[PBE] PtS2, ultrathin sheet: electron effective mass m* = 0.39 m₀
[r2SCAN] HfSiO4 in P-421m, #113: electron effective mass m* = 1.60 m₀
[PBE] SiGe3O8 in Immm, #71, (001) in-plane biaxial strain of -2%: electron effective mass m* = 0.30 m₀
[PBEsol] tetragonal HfO2, (100) in-plane biaxial strain of -3.6%: electron effective mass m* = 0.75 m₀
[PBE] ScLuO3 in P3m1: electron effective mass m* = 1.03 m₀
[rev-vdW-DF2] Sn7GeO8 in Cm, #8: electron effective mass m* = 0.35 m₀
[PBEsol] CdZn2S3 in P3m1, +1.6% biaxial strain in the (0001) plane: electron effective mass m* = 0.15 m₀
[PBEsol] YSc2In2N5 in R3m, #160: electron effective mass m* = 0.55 m₀